First-principles data

[r²SCAN+rVV10] Sc₃FeGa₃Sn₂ (P6̄2m, hexagonal), (101̄0) surface plane, 6.0-Å-thick slab: surface energy = 1.18 J/m2
[r2SCAN] HgBi₂ (P3̄m1, trigonal), (101̄0) surface plane, 7.8-Å-thick slab: surface energy = 0.41 J/m2